Computed values

* bare RuAl(110), surface Al atom (bonded to 6 Ru and 4 Al, and to Cl of the adsorbate; level with the adsorbate-free surface's top heavy atom) beside reacted BCl3 (split into BCl2 (on Ru) and Cl (on Al and Ru)), coverage 1.00 per nm²: RPBE ΔSCF on r2SCAN+rVV10 geometries (remark: its lab check passed, but had no case like this; other products may be lower) ΔBE(Al 2p3/2) vs. the substrate peak 0.91 eV
* the gas-phase dissociative electron attachment e⁻ + BrF2 → BrF⁻ + F: r2SCAN-D4//ωB97X-D3(BJ) (remark: not checked against measurements) thermodynamic energy threshold E_thr at 0 K -0.89 eV
* MnP-type PtSi(010) roughened by a half-monolayer strip of its own atoms between two straight steps, distance between step edges ≈ 11.9 Å, surface repeat unit of 134 Å²: PBEsol + Boltzmann transport (remark: the same calculation in r2SCAN missed its lab check on pure metals) diffuse scattering fraction 1 - p (0 for specular scattering) 0.680, thickness-normalized surface resistivity contribution, Δρ·t per surface, thick film, current-direction average 20.37 μΩ cm nm, thick-film resistivity increase times thickness per surface for current along [100], parallel to the steps 16.04 μΩ cm nm, single-surface contribution to Δρ·d in a thick film with [001] current transverse to the steps 24.67 μΩ cm nm
* amorphous InGaZnO4 of low density (4.75 g/cm³), O atom (bonded to 1 In, 1 Ga and 1 Zn; 3.21 Å from the defect) at interstitial H (charge +1; as a hydroxyl; nearest metals In at 2.6 Å, In at 2.6 Å, Ga at 2.8 Å, Zn at 3.4 Å and In at 3.5 Å): DFT (r2SCAN) (remark: not checked against measurements; a learned potential made the glass; without the cell's charged background, about 0.2 eV higher per unit of positive charge; with the core hole its sign may differ) O 1s XPS binding energy shift (initial-state approximation) referenced to the mean of all O sites in the defect-free film -0.05 eV, initial-state O 1s core-level binding energy shift relative to the same atom in the defect-free structure -0.12 eV